Computed values

Formula, Space group, Method, Result
monoclinic strontium palladium germanide (Sr3Pd4Ge2), C2/m, r2SCAN, elastic constant C11 76.3 GPa; elastic constant C12 39.6 GPa; elastic constant C13 40.4 GPa; elastic constant C22 85.6 GPa; elastic constant C23 53.9 GPa; elastic constant C33 79.8 GPa
rhombohedral rubidium ruthenium oxide (Rb3Ru2O8), R-3m, r2SCAN, Ru local moment 0.59 μB
triclinic C6H6Cl2CuN4, P-1, r²SCAN+rVV10, effective density of states in the valence band at 300 K 5e+20 cm⁻³; ΔE to next VB (same spin) 0.00 eV; absolute VBM↑–VBM↓ separation 0.10 eV
orthorhombic Y-Ni-Ag compound Y6Ni2Ag, Immm, r2SCAN, imaginary part of the interband dielectric function at 3 eV 11; imaginary part of the interband dielectric function at 5 eV 4.7